DFT results

According to ωB97M-V//ωB97X-D3(BJ), dissociative electron ionisation of an isolated NH₂I molecule giving neutral NH₂, I⁺ and 2 outgoing electrons (remark: not checked against measurements) has a 0 K thermochemical threshold energy of 12.08 eV.